Simulation summary

one Sb atom on free-standing graphene with a four-atom hole (one C and its three neighbours) whose 6 rim atoms each carry one H (at the transition state for passing through) was studied in r²SCAN+rVV10, where its d_⊥ from the sheet mid-plane equals 0.22 Å, its QTAIM charge of Sb equals 0.82 e, its Hirshfeld magnetic moment of Sb equals 0.73 μB, its total magnetic moment equals 1 μB, its distance of closest approach between Sb and C atoms equals 2.15 Å and its E_def of the sheet equals 3.07 eV.
A Ga atom (neighbours O at 1.83, 1.84 and 1.96 Å; nearest metal Zn at 3.02 Å; 1.87 Å from the defect) with the most spin in its sphere at an O vacancy (charge +1; the missing O was bonded to 2 Ga and 1 Zn; nearest metals Ga at 1.9 Å, Zn at 1.9 Å, Ga at 2.5 Å, Zn at 3.0 Å and Ga at 3.4 Å) in a-Ga-Zn-O (cation ratio Ga:Zn = 1:1) was studied in HSE06 on r²SCAN geometries (remark: not checked against measurements; a learned potential made the glass; this method's Ga and In couplings were 30 to 70% too small in two measured radicals; the isotropic part lacks core polarization; this form is never the stable one in HSE06), where its ⁶⁹Ga isotropic hyperfine coupling constant equals 1778 MHz, its ⁶⁹Ga principal HFCC (smallest in magnitude) equals 1708 MHz, its intermediate-magnitude ⁶⁹Ga A-tensor principal component equals 1712 MHz and its ⁶⁹Ga HFC tensor principal value of greatest magnitude equals 1915 MHz.
Within r2SCAN, nitrogen substituting for oxygen in amorphous indium zinc oxide with In:Zn = 2:1 (remark: a learned potential made the glass; not checked against measurements, and a related check on crystals missed) is found to have a σ of ε(+1/-1) over sites of 0.24 eV and a std. dev. among sites of the +1/-1 transition energy level w.r.t. the VBM of 0.23 eV.
Within r²SCAN ΔSCF on r²SCAN+rVV10 geometries, a surface Al atom (bonded to 5 O, and to N of the adsorbate; 1.9 Å below the adsorbate-free surface's top heavy atom) beside intact adsorbed tBuNH2 on am-Al2O3 with a surface OH concentration of 7.2 per nm² (θ = 0.90 nm⁻²) (remark: one small patch, and a learned potential made the glass; the surface is metastable, as it has a lower form) is found to have an Al 2p3/2 binding energy shift relative to the substrate peak of 0.63 eV, an initial-state contribution to the Al 2p3/2 core-level shift relative to the substrate peak of 0.58 eV and a final-state contribution to the Al 2p3/2 core-level shift relative to the substrate peak of 0.05 eV.
Within HSE06 ΔSCF, a C atom (bonded to 1 F at 1.39 Å and 3 C at 1.63 Å; bonded to the added F; 0.9 Å into the 4H-SiC from the interface at the Si face (0001) of 4H-SiC) at a C dangling bond (backed by three C, a C on a Si site of the top layer) with added F (charge 0; 0.2 Å into the 4H-SiC from the interface at the Si face (0001) of 4H-SiC) in a stack of atomistic model 4 of SiO2 on the basal planes of 4H-SiC (remark: atoms' shifts narrowly missed their lab check; one small model of the interface) is found to have a C 1s core-level shift relative to the mean binding energy inside defect-free 4H-SiC of 4.94 eV.
silicon nitride (Si3N4) (P63/m) (β-Si3N4 structure, under hydrostatic tensile stress) was studied in r2SCAN, where its stored elastic energy at 12% mean normal strain equals 764.2 meV per atom, its stored elastic energy at 13% mean normal strain equals 871.0 meV per atom and its stored elastic energy at 13.5% mean normal strain equals 924.9 meV per atom.
A manganese interstitial (Mn_i) in diamond cubic silicon (total spin moment of 4 μB in the +1 charge state and 3 μB in the 0 charge state) was studied in HISS + one-dimensional multiphonon theory with HSE06 coupling (remark: from an extrapolated curve; near or past the s-wave limit, so it only shows fast capture; such values missed their lab check badly, and real capture can be far faster), where its direct NMP electron capture cross section, 300 K, charge state +1 equals 3.1e-13 cm².
ZrCl4 adsorbed at the bare (001) face of β-Mo2N (0.69 intact molecules per nm²) was studied in r²SCAN+rVV10 (remark: the surface is metastable, as it has a lower form), where its minimum Zr-Mo distance between adsorbate Zr and surface Mo equals 2.94 Å, its minimum Cl-Mo distance between adsorbate Cl and surface Mo equals 2.52 Å and its largest Δr(Zr–Cl) upon adsorption equals 0.197 Å.
Within ωB97M-V/SMD//B3LYP-D4 with no outer waters, aqueous [MnF(H2O)5]²⁺ (octahedral, quintet) is found to have a HOMO energy of -11.335 eV, a LUMO energy (may be a diffuse state) of -2.068 eV, a gas-to-solution transfer energy (continuum solvent model) of -983.5 kJ/mol and a magnitude of the dipole moment with the center of mass as origin of 9.74 D.
The reaction SiH2* → Si* + H2(g) (elimination from an adsorbed fragment; the group's H leaves with one of its own H atoms) bridging the two atoms of one dimer (Ge and Ge) on otherwise H-covered Ge/Si(001)-(2×1) with 1 ML Ge (2.36 nm² surface cell) was studied in transition-state theory on HSE06-D3(BJ)//r²SCAN+rVV10 (remark: not checked against measurements; a higher saddle may lie on the way), where its decadic logarithm of the kinetic constant for passing over the barrier, k in s⁻¹, at 400 °C equals 0.0, its decadic logarithm of the kinetic constant for passing over the barrier, k in s⁻¹, at 600 °C equals 3.0, its decadic logarithm of the kinetic constant for passing over the barrier, k in s⁻¹, at 800 °C equals 4.8 and its decadic logarithm of the kinetic constant for passing over the barrier, k in s⁻¹, at 1000 °C equals 6.1.
Within transition-state theory on optB88-vdW//r²SCAN+rVV10, the reaction O-H* + MoF6 → O-MoF5* + HF on Cu2O(100) with 5.6 bridging OH/nm² (model of native copper oxide) (lateral cell area 1.43 nm², under 10 Pa of gas) (remark: r2SCAN+rVV10 missed its lab check on sticking probabilities; a spin crossing wasn't calculated; a structure isn't fully relaxed; an electron probably moves on adsorption; the adsorbed molecule is an ion) is found to have a log10 of the net rate per site in s⁻¹ at 150 °C, ignoring competing reactions of 4.0, a log10 of the net rate per site in s⁻¹ at 250 °C, ignoring competing reactions of 4.2, a log10 of the net rate per site in s⁻¹ at 350 °C, ignoring competing reactions of 4.2 and a log10 of the net rate per site in s⁻¹ at 450 °C, ignoring competing reactions of 4.1.
aqueous-phase scission of the silicon–oxygen bond in Si(OSiH3)3-OH (a molecular model for SiO2) by H3PO4 (extra explicit waters: 3, etchant: 1 M, mechanism: associative) was studied in ωB97M-V/SMD//B3LYP-D4 (remark: this method missed its lab check; the change with temperature is unreliable), where its Gibbs energy of activation at 80 °C taken as the largest increase from the reactants or any preceding minimum equals 82.7 kJ/mol, its log10 k (Eyring, per bond, k in s⁻¹, 80 °C, 1 M etchant) equals 0.6, its Gibbs energy of activation at 160 °C taken as the largest increase from the reactants or any preceding minimum equals 102.0 kJ/mol and its log10 k (Eyring, per bond, k in s⁻¹, 160 °C, 1 M etchant) equals 0.6.
Y on Si's site in alpha-quartz SiO2 (P3221) (charge +1, spin 1, about C1 symmetry, nucleus: Si with 4 O at 1.59 to 1.67 Å, 3.94 Å from the atom with the most spin) was studied in PBEsol on HSE06 geometries (remark: a lower, rearranged state exists; the isotropic part lacks core polarization), where its Si-29 contact hyperfine constant equals 14.3 MHz and its anisotropic part b of the silicon-29 hyperfine interaction (where A∥ = a + 2b) equals -0.48 MHz.
A surface O atom (bonded to 2 Hf, and to Cl of the adsorbate; 0.1 Å above the adsorbate-free surface's top heavy atom) beside reacted Cl2 (split into Cl (on O) and Cl (on Hf)) on bare, unpassivated (-111) surface of the monoclinic polymorph of HfO2 (θ = 0.76 nm⁻²) was studied in r²SCAN ΔSCF on r²SCAN+rVV10 geometries (remark: its lab check passed, but had no case like this; other products may be lower), where its initial-state contribution to the O 1s core-level shift relative to the substrate peak equals 1.63 eV.
perovskite-structured CaHfO3 (film orientation: (111), biaxial strain: +2%, SG: P21/c, axes: pseudocubic, a ≤ b ≤ c) was studied in PBEsol (remark: not checked against measurements), where its lattice constant a equals 3.990 Å, its unit cell parameter b equals 3.990 Å, its c-axis lattice constant equals 4.021 Å, its V per formula unit equals 63.93 Å³, its average cation–anion–cation bond angle between linked octahedra equals 146.4 degrees and its greatest deviation of any interaxial angle from 90° equals 1.9 degrees.
the gas-phase ligand exchange Cu(Me-amd) + SiH2Cl2 → CuCl + SiH2ClN(C(CH3)(NCH3))(CH3) (Me-amd: N,N'-dimethylacetamidinate) was studied in PW6B95-D3(BJ)//ωB97X-D3(BJ) (remark: not checked against measurements), where its enthalpy change of the reaction at 298 K equals -65.0 kJ/mol.
Within transition-state theory on r²SCAN+rVV10 (no better than guessing on published processes), the initial uptake of tetrakis(dimethylamido)hafnium with no inhibitor on bare TiN(100) versus amorphous HfO2 with 6.7 OH per nm² (precursor at 10 Pa) (remark: this method missed its lab check on sticking probabilities; first steps on ideal surfaces, not a film's selectivity; one patch of a glass that a learned potential made; this approach missed its lab check on selectivity; uptake on TiN(100) may be too high) is found to have an orders of magnitude in uptake-rate ratio, TiN(100) over HfO2, at 150 °C of 0.0, an orders of magnitude in uptake-rate ratio, TiN(100) over HfO2, at 250 °C of 0.0 and an orders of magnitude in uptake-rate ratio, TiN(100) over HfO2, at 350 °C of 0.0.
scission of surface-bound CHNH into surface-bound CH and NH on Ru(0001) was studied in r²SCAN+rVV10//rev-vdW-DF2 (remark: not checked against measurements), where its ΔE_rxn (species adsorbed separately) equals -1.12 eV.
Within B2GP-PLYP-D3(BJ)//ωB97X-D3(BJ), the gas-phase dissociative electron attachment e⁻ + SnCl(OH)3 → Sn(OH)3⁻ + Cl (remark: not checked against measurements) is found to have a thermodynamic energy threshold E_thr at 0 K of 0.66 eV.
Within HSE06 on r²SCAN geometries, an interstitial Na in p-OSG (SiCOH), CH3/Si = 2/3 (total charge +1, E_F halfway between the band edges, sample mean over cells with the metal at each cell's lowest-energy site) (remark: not checked against measurements; the glass is a bond-switching model) is found to have an E_sol vs. isolated Na atom of -2.53 eV.
F⁻-induced Si–Si bond scission in the silicon model cluster Si(OH)3–SiH3 in water (extra explicit waters: 6, etchant: 1 M, mechanism: associative) was studied in PBE0-D3(BJ)/SMD//B3LYP-D4 (remark: this method missed its lab check), where its G_rel of the reactant complex (RC) at 25 °C, with the infinitely separated reactants set to zero equals -3.9 kJ/mol, its ΔG‡(TS1) vs. separated reactants (Si–F formation, 25 °C) equals 34.5 kJ/mol, its Gibbs free energy at 25 °C of adduct intermediate Int1 referenced to the infinitely separated reactants equals 24.0 kJ/mol, its ΔG‡ of TS2 (Si–Si scission, 25 °C) measured from the separated reactants equals 45.2 kJ/mol, its ΔG of the second intermediate vs. separated reactants (bond broken, new group bound to the center, 25 °C) equals 12.9 kJ/mol and its TS3 free energy referenced to the free reactants (H transfer, 25 °C) equals 11.1 kJ/mol.
Within LAK on r²SCAN geometries, an O atom (bonded to 2 Ga and 1 Zn at 1.85 to 1.98 Å) in a-Ga-Zn-O (cation ratio Ga:Zn = 2:1) (quenched structure 1, no defects) (remark: such values missed their lab check; a learned potential made the glass) is found to have a nuclear quadrupole coupling constant C_Q of ¹⁷O of 3.91 MHz.
Within r²SCAN-D4/SMD//B3LYP-D4, the aqueous cleavage of the Si-O bond of Si(OH)3-OB(OH)3⁻ (a cluster model of borosilicate glass) by F⁻ (plus 3 explicit H2O, etchant conc. 1 M, proceeding associatively on a path other than the lowest found) (remark: this method missed its lab check; continuum solvation is poor at so high a charge) is found to have a Gibbs energy of activation at 25 °C taken as the largest increase from the reactants or any preceding minimum of 72.5 kJ/mol.
Ni at the coincidence interface of Ru(0001) with β-Si3N4(0001) (solute coverage 1 atom per 1.58 nm², 25:3 coincidence cell, 30° rotation, Si3N4 strained 2.6% and 2.6%) was studied in r2SCAN (remark: this method missed its lab check; an idealized interface, with no sites tried inside the Si3N4), where its change in ideal work of separation per segregant atom, Rice-Wang thermodynamic model, segregant on the Ru fracture surface (negative if embrittling) equals 0.41 eV and its work of separation with solute minus that without, per area (solute on the Ru side of the fracture) equals 0.04 J m-2.
The reaction Sn (adatom) + Si (top layer) → Sn (top layer) + Si (adatom) (an adatom's exchange into the top layer) on 2×1-reconstructed clean Si(001) surface at −1.5% biaxial in-plane strain (2.29 nm² surface cell) was studied in transition-state theory on RPBE//r²SCAN+rVV10 (remark: not checked against measurements; a bare dimer is flat rather than buckled in some state; a spin crossing wasn't calculated; its electronic state is in doubt), where its log k (base 10, s⁻¹) relative to an intermediate as the starting state, T = 400 °C equals 5.0, its log k (base 10, s⁻¹) relative to an intermediate as the starting state, T = 600 °C equals 6.8, its log k (base 10, s⁻¹) relative to an intermediate as the starting state, T = 800 °C equals 8.0 and its log k (base 10, s⁻¹) relative to an intermediate as the starting state, T = 1000 °C equals 8.8.
Within r2SCAN, an O atom (bonded to 2 In, 1 Ga and 1 Zn; 3.75 Å from the defect) at an O vacancy (charge +2; the missing O was bonded to 3 In and 1 Ga; nearest metals Ga at 2.2 Å, In at 2.2 Å, In at 2.3 Å, In at 2.6 Å and Ga at 3.4 Å) in InGaZnO4 with an amorphous structure (remark: not checked against measurements; a learned potential made the glass; without the cell's charged background, about 0.2 eV higher per unit of positive charge; with the core hole its sign may differ) is found to have an initial-state ΔBE(O 1s) vs. the O mean in the defect-free film of -0.35 eV and an O 1s binding energy shift without final-state effects, relative to the same atom in the absence of the defect of -0.30 eV.
A Zn atom (bonded to 4 O; 3.07 Å from the defect) at interstitial H (charge -1; as H on metal; nearest metals Zn at 1.7 Å, In at 1.8 Å, In at 3.1 Å, Zn at 3.1 Å and In at 3.3 Å) in a-In-Zn-O (cation ratio In:Zn = 1:1) was studied in HSE06 on r²SCAN geometries (remark: such values missed their lab check; a learned potential made the glass; usually not the lowest form at this charge; includes a lasting rearrangement of the glass; the sign means little, as η is near 1), where its nuclear quadrupole coupling constant C_Q of ⁶⁷Zn equals -17.9 MHz.
an intermediate of the gas-phase ligand exchange Ti(N(CH3)2)4 + AlH(CH3)2 → TiH(N(CH3)2)3 + Al(N(CH3)2)(CH3)2 (singlet, with both the old and the new bonds) was studied in PW6B95-D3(BJ)//ωB97X-D3(BJ) (remark: not checked against measurements), where its enthalpy relative to the separated reactants at 298 K equals -135.7 kJ/mol.
Within rev-vdW-DF2, the dissociation of adsorbed CHOH into adsorbed HCO and H on Ir(211) (remark: not checked against measurements) is found to have a ΔE_rxn (species adsorbed separately) of -0.57 eV.
gaseous ZnHF (name: fluorohydridozinc) was studied in ωB97M-V without VV10//ωB97X-D3(BJ) (remark: not checked against measurements), where its mean static electronic polarizability ⟨α⟩ equals 3.66 Å³.
Within B2GP-PLYP-D3(BJ)//ωB97X-D3(BJ), the gas-phase dissociative electron attachment e⁻ + Cu(nacnac)(NH3) → Cu(NH3)⁻ + nacnac (nacnac: N,N'-dimethyl-2,4-pentanediiminato) (remark: not checked against measurements; spin-contaminated) is found to have a thermodynamic energy threshold E_thr at 0 K of 3.74 eV.
selenium-doped InP (F-43m) with a dopant concentration of 6.1×10²⁰ atoms/cm³ (3.12% of the phosphorus replaced) (periodic dopant array, charge state q = 0, cell fixed to the undoped r2SCAN+rVV10 lattice, no SOC) was studied in LAK on r²SCAN geometries (remark: not checked against measurements), where its band velocity at E_F normalised to the undoped value after correction for band folding by the dopant array equals 0.98, its spectral weight of the unfolded band at the Fermi surface equals 98 %, its relative Se weight in the band's Fermi-surface states equals 2.4 % and its projected weight of the undoped band on the atom to be replaced, at the Fermi surface equals 1.3 %.